First-principles data

r2SCAN with HSE06 band edges gives HfSi2 on Si(110), with segregated P (remark: this method failed its lab check) a φBn of 0.38 eV and a φBp of 0.74 eV.
r2SCAN predicts that crystalline Zr3NbN4 on amorphous HfSiO4 with 7 O/nm² between them (remark: a learned potential made the glass; this method failed its lab check) has a metal gate effective work function of 4.936 eV.